Relaxed structures from a DFT study of Hf(N(CH3)2)3(NH) adsorbed on Hf/N-terminated HfN(100)

They can include metastable forms and reference structures, such as a clean host or a free molecule. Learned potentials proposed many of the starting structures, and made any amorphous part.

A slab (C6H19Hf61N64), relaxed in rev-vdW-DF2 with the first 60 atoms held:
150
Lattice="13.205 0 0 -6.2141 11.6514 0 0 0 27.5" pbc="T T F"
N 0.01 0 6
Hf 8.166 0.388 6
N 3.117 0.777 6
Hf 11.273 1.165 6
N 6.224 1.554 6
Hf 1.175 1.942 6
N 9.331 2.33 6
Hf 4.282 2.719 6
N -0.767 3.107 6
Hf 7.389 3.495 6
N 2.34 3.884 6
Hf 10.496 4.272 6
N 5.447 4.661 6
Hf 0.398 5.049 6
N 8.554 5.437 6
Hf 3.505 5.826 6
N -1.544 6.214 6
Hf 6.613 6.603 6
N 1.563 6.991 6
Hf -3.485 7.379 6
N 4.671 7.768 6
Hf -0.378 8.156 6
N 7.778 8.544 6
Hf 2.729 8.933 6
N -2.32 9.321 6
Hf 5.836 9.71 6
N 0.787 10.098 6
Hf -4.262 10.486 6
N 3.894 10.875 6
Hf -1.155 11.263 6
Hf 0.01 0 8.265
N 8.166 0.388 8.265
Hf 3.117 0.777 8.265
N 11.273 1.165 8.265
Hf 6.224 1.554 8.265
N 1.175 1.942 8.265
Hf 9.331 2.33 8.265
N 4.282 2.719 8.265
Hf -0.767 3.107 8.265
N 7.389 3.495 8.265
Hf 2.34 3.884 8.265
N 10.496 4.272 8.265
Hf 5.447 4.661 8.265
N 0.398 5.049 8.265
Hf 8.554 5.437 8.265
N 3.505 5.826 8.265
Hf -1.544 6.214 8.265
N 6.613 6.603 8.265
Hf 1.563 6.991 8.265
N -3.485 7.379 8.265
Hf 4.671 7.768 8.265
N -0.378 8.156 8.265
Hf 7.778 8.544 8.265
N 2.729 8.933 8.265
Hf -2.32 9.321 8.265
N 5.836 9.71 8.265
Hf 0.787 10.098 8.265
N -4.262 10.486 8.265
Hf 3.894 10.875 8.265
N -1.155 11.263 8.265
Hf 8.188 0.375 10.527
Hf 11.28 1.131 10.523
Hf 1.167 1.921 10.529
Hf 4.285 2.717 10.525
Hf 7.388 3.495 10.526
Hf 10.499 4.273 10.529
Hf 0.398 5.049 10.528
Hf 3.52 5.843 10.529
Hf 6.605 6.622 10.529
Hf -3.49 7.382 10.53
Hf -0.378 8.153 10.529
Hf 2.762 8.942 10.523
Hf -4.283 10.484 10.529
Hf -1.155 11.265 10.526
N 3.113 0.773 10.56
N 6.233 1.548 10.569
N 9.34 2.323 10.575
N -0.768 3.093 10.569
N 2.34 3.884 10.569
N 5.449 4.666 10.56
N 8.55 5.44 10.569
N -1.543 6.214 10.557
N 1.575 6.999 10.569
N 4.674 7.772 10.567
N 7.767 8.551 10.602
N -2.325 9.324 10.569
Hf 5.825 9.716 10.637
N 0.798 10.094 10.575
N 3.887 10.879 10.575
N -6.207 11.646 10.567
Hf 3.134 0.775 12.71
Hf 6.221 1.556 12.713
Hf 9.328 2.345 12.711
Hf -0.764 3.124 12.71
Hf 2.346 3.881 12.709
Hf 5.457 4.647 12.71
Hf 8.563 5.424 12.717
Hf -1.545 6.215 12.714
Hf 1.55 6.981 12.71
Hf -2.304 9.32 12.717
Hf 0.772 10.094 12.711
N 8.149 0.399 12.824
N 11.277 1.187 12.777
N 1.189 1.957 12.827
N 3.499 5.807 12.828
N 6.625 6.574 12.803
Hf 7.829 8.514 12.796
N 2.711 8.919 12.777
N -4.231 10.489 12.803
Hf 0.048 0.024 12.86
N 4.282 2.719 12.857
N 7.393 3.491 12.863
N 10.503 4.267 12.864
N 0.405 5.045 12.859
N -3.473 7.372 12.868
Hf 4.668 7.723 12.861
N -0.37 8.153 12.864
N 5.828 9.714 12.932
N -1.149 11.262 12.863
Hf 3.874 10.887 12.97
N 4.083 10.762 15.047
N 0.074 0.03 15.123
N 4.677 7.698 15.124
Hf 5.801 9.732 15.24
H 11.622 1.328 15.35
H 6.487 6.623 15.404
H 2.751 8.547 15.351
H -4.338 10.593 15.403
H 2.075 0.726 15.453
H 0.027 2.128 15.53
H 5.008 5.605 15.454
H 2.805 6.75 15.533
C -0.563 1.203 15.736
C 5.437 6.602 15.731
C 3.342 7.707 15.738
C -4.815 11.529 15.73
H 3.504 11.109 15.816
H 8.185 8.303 16.743
H 12.588 1.104 16.839
H 5.413 6.662 16.836
H 3.405 7.803 16.84
H -4.879 11.522 16.835
N 6.418 9.364 17.188
C 7.604 8.652 17.613
H 4.742 10.374 17.987
H 7.357 7.761 18.23
H -4.93 9.291 18.228
C 5.643 9.833 18.32
H 5.306 8.996 18.969
H 6.226 10.525 18.966

A slab (C6H19Hf61N64), relaxed in rev-vdW-DF2 with the first 60 atoms held:
150
Lattice="13.205 0 0 -6.2141 11.6514 0 0 0 27.5" pbc="T T F"
N 0.01 0 6
Hf 8.166 0.388 6
N 3.117 0.777 6
Hf 11.273 1.165 6
N 6.224 1.554 6
Hf 1.175 1.942 6
N 9.331 2.33 6
Hf 4.282 2.719 6
N -0.767 3.107 6
Hf 7.389 3.495 6
N 2.34 3.884 6
Hf 10.496 4.272 6
N 5.447 4.661 6
Hf 0.398 5.049 6
N 8.554 5.437 6
Hf 3.505 5.826 6
N -1.544 6.214 6
Hf 6.613 6.603 6
N 1.563 6.991 6
Hf -3.485 7.379 6
N 4.671 7.768 6
Hf -0.378 8.156 6
N 7.778 8.544 6
Hf 2.729 8.933 6
N -2.32 9.321 6
Hf 5.836 9.71 6
N 0.787 10.098 6
Hf -4.262 10.486 6
N 3.894 10.875 6
Hf -1.155 11.263 6
Hf 0.01 0 8.265
N 8.166 0.388 8.265
Hf 3.117 0.777 8.265
N 11.273 1.165 8.265
Hf 6.224 1.554 8.265
N 1.175 1.942 8.265
Hf 9.331 2.33 8.265
N 4.282 2.719 8.265
Hf -0.767 3.107 8.265
N 7.389 3.495 8.265
Hf 2.34 3.884 8.265
N 10.496 4.272 8.265
Hf 5.447 4.661 8.265
N 0.398 5.049 8.265
Hf 8.554 5.437 8.265
N 3.505 5.826 8.265
Hf -1.544 6.214 8.265
N 6.613 6.603 8.265
Hf 1.563 6.991 8.265
N -3.485 7.379 8.265
Hf 4.671 7.768 8.265
N -0.378 8.156 8.265
Hf 7.778 8.544 8.265
N 2.729 8.933 8.265
Hf -2.32 9.321 8.265
N 5.836 9.71 8.265
Hf 0.787 10.098 8.265
N -4.262 10.486 8.265
Hf 3.894 10.875 8.265
N -1.155 11.263 8.265
Hf 8.133 0.379 10.522
Hf 11.273 1.168 10.529
Hf 1.18 1.939 10.531
Hf 4.29 2.699 10.529
Hf 7.375 3.479 10.529
Hf 10.497 4.272 10.528
Hf 0.396 5.048 10.529
Hf 3.507 5.826 10.526
Hf 6.61 6.604 10.525
Hf -3.478 7.4 10.529
Hf -0.386 8.19 10.522
Hf 2.706 8.946 10.527
Hf 5.836 9.708 10.526
Hf -4.242 10.489 10.529
N 3.128 0.77 10.602
N 6.221 1.549 10.568
N 9.32 2.322 10.569
N -0.767 3.107 10.557
N 2.345 3.881 10.569
N 5.446 4.655 10.56
N 8.555 5.437 10.569
N -1.542 6.228 10.569
N 1.555 6.998 10.575
N 4.662 7.773 10.569
N 7.782 8.548 10.56
N -2.318 9.326 10.568
N 0.794 10.094 10.574
N 3.883 10.879 10.575
Hf -1.144 11.256 10.635
N -6.199 11.648 10.569
Hf 13.199 0.002 12.717
Hf 9.345 2.341 12.709
Hf -0.765 3.106 12.714
Hf 2.332 3.897 12.717
Hf 5.438 4.674 12.71
Hf 8.549 5.441 12.709
Hf -1.546 6.197 12.709
Hf 1.567 6.976 12.711
Hf 4.674 7.766 12.713
Hf 7.761 8.546 12.71
Hf 3.909 10.879 12.711
N 8.184 0.402 12.777
Hf 3.067 0.807 12.797
N 4.27 2.747 12.803
N 7.396 3.514 12.828
N -3.499 7.365 12.828
N -0.382 8.134 12.777
N 2.746 8.922 12.823
N -4.293 10.483 12.803
N 11.265 1.168 12.864
Hf 6.227 1.598 12.86
N 1.164 1.949 12.867
N 10.49 4.276 12.86
N 0.392 5.054 12.864
N 3.502 5.83 12.863
N 6.613 6.602 12.858
Hf -2.358 9.297 12.861
N 5.83 9.71 12.863
N -1.147 11.258 12.932
Hf 0.807 10.086 12.968
N 0.602 10.21 15.046
N 6.214 1.625 15.123
N -2.388 9.298 15.124
Hf -1.113 11.238 15.248
H 8.143 0.783 15.351
H 4.4 2.694 15.402
H -0.736 7.993 15.353
H -4.187 10.392 15.401
H 8.081 2.579 15.538
H 5.876 3.717 15.455
H -2.35 7.202 15.544
H -4.392 8.608 15.455
C 7.548 1.62 15.739
C 5.45 2.718 15.731
C -1.754 8.125 15.742
C -3.713 9.456 15.731
H 1.183 9.863 15.813
H 2.749 0.972 16.786
H 7.484 1.52 16.841
H 5.473 2.657 16.835
H -1.694 8.232 16.844
H -3.648 9.464 16.835
N -1.681 11.582 17.214
C 3.344 0.633 17.651
H 0.018 10.6 17.999
H 3.59 1.53 18.259
C -0.886 11.132 18.34
H -3.527 11.643 18.277
H 5.662 0.327 18.979
H -1.452 10.438 18.998

A slab (C6H19Hf61N64), relaxed in rev-vdW-DF2 with the first 60 atoms held:
150
Lattice="13.205 0 0 -6.2141 11.6514 0 0 0 27.5" pbc="T T F"
N 0.01 0 6
Hf 8.166 0.388 6
N 3.117 0.777 6
Hf 11.273 1.165 6
N 6.224 1.554 6
Hf 1.175 1.942 6
N 9.331 2.33 6
Hf 4.282 2.719 6
N -0.767 3.107 6
Hf 7.389 3.495 6
N 2.34 3.884 6
Hf 10.496 4.272 6
N 5.447 4.661 6
Hf 0.398 5.049 6
N 8.554 5.437 6
Hf 3.505 5.826 6
N -1.544 6.214 6
Hf 6.613 6.603 6
N 1.563 6.991 6
Hf -3.485 7.379 6
N 4.671 7.768 6
Hf -0.378 8.156 6
N 7.778 8.544 6
Hf 2.729 8.933 6
N -2.32 9.321 6
Hf 5.836 9.71 6
N 0.787 10.098 6
Hf -4.262 10.486 6
N 3.894 10.875 6
Hf -1.155 11.263 6
Hf 0.01 0 8.265
N 8.166 0.388 8.265
Hf 3.117 0.777 8.265
N 11.273 1.165 8.265
Hf 6.224 1.554 8.265
N 1.175 1.942 8.265
Hf 9.331 2.33 8.265
N 4.282 2.719 8.265
Hf -0.767 3.107 8.265
N 7.389 3.495 8.265
Hf 2.34 3.884 8.265
N 10.496 4.272 8.265
Hf 5.447 4.661 8.265
N 0.398 5.049 8.265
Hf 8.554 5.437 8.265
N 3.505 5.826 8.265
Hf -1.544 6.214 8.265
N 6.613 6.603 8.265
Hf 1.563 6.991 8.265
N -3.485 7.379 8.265
Hf 4.671 7.768 8.265
N -0.378 8.156 8.265
Hf 7.778 8.544 8.265
N 2.729 8.933 8.265
Hf -2.32 9.321 8.265
N 5.836 9.71 8.265
Hf 0.787 10.098 8.265
N -4.262 10.486 8.265
Hf 3.894 10.875 8.265
N -1.155 11.263 8.265
Hf 8.152 0.399 10.534
Hf 11.276 1.163 10.529
Hf 1.205 1.95 10.535
Hf 7.358 3.491 10.52
Hf 10.496 4.275 10.528
Hf 0.416 5.038 10.529
Hf 3.516 5.794 10.521
Hf 6.597 6.576 10.531
Hf -3.485 7.382 10.52
Hf -0.383 8.16 10.532
Hf 2.733 8.933 10.526
Hf 5.835 9.709 10.517
Hf -4.248 10.51 10.54
Hf -1.161 11.293 10.529
N 0.018 0.005 10.571
N 3.121 0.782 10.574
N 6.226 1.556 10.561
N 9.323 2.335 10.57
N -0.76 3.104 10.561
N 2.342 3.887 10.555
N 5.446 4.656 10.586
N 8.548 5.433 10.569
N -1.538 6.212 10.563
N 1.57 6.985 10.57
N 4.669 7.758 10.569
N 7.776 8.543 10.575
N -2.318 9.332 10.551
N 0.781 10.105 10.562
N 3.89 10.878 10.562
Hf 4.281 2.721 10.684
Hf 9.354 2.334 12.711
Hf -0.778 3.106 12.706
Hf 8.574 5.442 12.708
Hf -1.544 6.22 12.71
Hf 1.557 7.009 12.711
Hf 4.664 7.787 12.709
Hf 7.778 8.544 12.712
Hf -2.319 9.31 12.702
Hf 0.796 10.081 12.702
Hf 3.895 10.876 12.713
Hf 6.977 11.646 12.715
N 8.191 0.377 12.835
Hf 6.283 1.525 12.848
N 1.15 1.93 12.829
N 7.42 3.502 12.77
Hf 2.294 3.911 12.846
N 0.379 5.068 12.814
N 3.497 5.854 12.774
N 6.622 6.619 12.842
N 5.835 9.707 12.849
N -4.283 10.457 12.833
N -1.142 11.247 12.791
Hf 3.072 0.726 12.869
N 11.272 1.163 12.866
N 4.28 2.708 12.94
N 10.498 4.278 12.865
N -3.488 7.381 12.853
N -0.378 8.158 12.869
N 2.733 8.934 12.864
Hf 5.469 4.709 12.965
H -1.883 10.376 14.899
Hf 4.28 2.672 15.018
N 5.301 4.412 15.066
N 6.348 1.645 15.186
H 0.597 2.675 15.201
N 2.272 4.01 15.163
N 3.281 0.551 15.277
H 7.429 3.47 15.305
H 0.189 4.419 15.331
H -0.356 11.234 15.332
H 8.442 1.984 15.439
H 3.469 5.747 15.41
H 1.687 6.056 15.395
H -3.582 10.178 15.459
C 0.92 3.638 15.624
C -2.661 10.788 15.565
H 1.359 11.611 15.625
C 7.462 2.454 15.706
C 2.498 5.355 15.723
C 6.533 0.312 15.781
H 5.812 4.972 15.754
H 1.225 0.535 15.957
C 2.235 0.903 16.251
H 2.157 1.987 16.395
H -2.29 10.644 16.601
H 0.862 3.558 16.73
H 7.444 2.502 16.814
H 2.453 5.344 16.831
H 6.356 0.317 16.877
H 2.465 0.468 17.243

A slab (C6H19Hf61N64), relaxed in rev-vdW-DF2 with the first 60 atoms held:
150
Lattice="13.205 0 0 -6.2141 11.6514 0 0 0 27.5" pbc="T T F"
N 0.01 0 6
Hf 8.166 0.388 6
N 3.117 0.777 6
Hf 11.273 1.165 6
N 6.224 1.554 6
Hf 1.175 1.942 6
N 9.331 2.33 6
Hf 4.282 2.719 6
N -0.767 3.107 6
Hf 7.389 3.495 6
N 2.34 3.884 6
Hf 10.496 4.272 6
N 5.447 4.661 6
Hf 0.398 5.049 6
N 8.554 5.437 6
Hf 3.505 5.826 6
N -1.544 6.214 6
Hf 6.613 6.603 6
N 1.563 6.991 6
Hf -3.485 7.379 6
N 4.671 7.768 6
Hf -0.378 8.156 6
N 7.778 8.544 6
Hf 2.729 8.933 6
N -2.32 9.321 6
Hf 5.836 9.71 6
N 0.787 10.098 6
Hf -4.262 10.486 6
N 3.894 10.875 6
Hf -1.155 11.263 6
Hf 0.01 0 8.265
N 8.166 0.388 8.265
Hf 3.117 0.777 8.265
N 11.273 1.165 8.265
Hf 6.224 1.554 8.265
N 1.175 1.942 8.265
Hf 9.331 2.33 8.265
N 4.282 2.719 8.265
Hf -0.767 3.107 8.265
N 7.389 3.495 8.265
Hf 2.34 3.884 8.265
N 10.496 4.272 8.265
Hf 5.447 4.661 8.265
N 0.398 5.049 8.265
Hf 8.554 5.437 8.265
N 3.505 5.826 8.265
Hf -1.544 6.214 8.265
N 6.613 6.603 8.265
Hf 1.563 6.991 8.265
N -3.485 7.379 8.265
Hf 4.671 7.768 8.265
N -0.378 8.156 8.265
Hf 7.778 8.544 8.265
N 2.729 8.933 8.265
Hf -2.32 9.321 8.265
N 5.836 9.71 8.265
Hf 0.787 10.098 8.265
N -4.262 10.486 8.265
Hf 3.894 10.875 8.265
N -1.155 11.263 8.265
Hf 8.185 0.4 10.528
Hf 1.146 1.928 10.523
Hf 4.28 2.718 10.528
Hf 7.406 3.482 10.529
Hf 10.501 4.241 10.535
Hf 0.388 5.033 10.532
Hf 3.504 5.826 10.525
Hf 6.608 6.598 10.525
Hf -3.484 7.377 10.528
Hf -0.378 8.156 10.525
Hf 2.733 8.941 10.529
Hf 5.841 9.733 10.516
Hf -4.285 10.496 10.529
Hf -1.155 11.257 10.524
N 0.007 -0.001 10.589
N 3.109 0.776 10.57
Hf 11.283 1.174 10.636
N 6.226 1.552 10.561
N 9.332 2.327 10.576
N -0.762 3.109 10.551
N 2.331 3.874 10.567
N 5.452 4.654 10.564
N 8.559 5.431 10.56
N -1.547 6.204 10.562
N 1.561 6.987 10.566
N 4.673 7.777 10.571
N 7.774 8.545 10.568
N -2.329 9.324 10.567
N 0.793 10.103 10.565
N 3.904 10.887 10.6
Hf 3.131 0.776 12.708
Hf 6.211 1.542 12.71
Hf 2.359 3.893 12.709
Hf 5.444 4.657 12.71
Hf 8.549 5.443 12.703
Hf -1.546 6.233 12.706
Hf 1.567 6.997 12.711
Hf 4.669 7.748 12.717
Hf 7.779 8.522 12.708
Hf -2.319 9.316 12.714
Hf 0.772 10.091 12.713
N 8.142 0.376 12.794
N 1.197 1.94 12.774
Hf -0.747 3.143 12.832
N 7.366 3.5 12.82
N 10.489 4.29 12.823
N 0.415 5.071 12.821
N 5.833 9.673 12.775
N -4.253 10.473 12.839
Hf 3.864 10.833 12.775
N 11.283 1.184 12.941
Hf 9.287 2.336 12.877
N 4.277 2.714 12.863
N 3.503 5.824 12.859
N 6.608 6.597 12.86
N -3.485 7.377 12.863
N -0.377 8.153 12.86
N 2.73 8.929 12.864
N -1.157 11.255 12.861
Hf -6.175 11.617 12.98
N 12.952 0.051 15.039
N 9.146 2.321 15.158
N -0.607 3.154 15.16
H 9.261 4.453 15.218
Hf 11.37 1.305 15.255
H 1.213 2.073 15.341
H -2.128 4.629 15.333
H 8.504 0.309 15.442
H 7.171 1.504 15.372
H 1.382 3.874 15.431
H 7.635 3.781 15.508
H -0.461 5.239 15.539
C 8.223 1.334 15.729
C 0.753 2.994 15.711
C 8.717 3.62 15.694
C -1.145 4.39 15.751
H 7.236 11.175 15.76
H 8.19 1.394 16.833
H 0.735 2.962 16.817
H 8.874 3.705 16.787
H -1.234 4.319 16.853
H 5.45 10.416 17.07
N 11.062 0.778 17.237
H 10.429 2.712 17.817
C 5.099 11.129 17.829
C 10.594 1.71 18.243
H 4.18 10.706 18.288
H 5.862 11.185 18.635
H 9.641 1.385 18.714
H 11.333 1.822 19.065
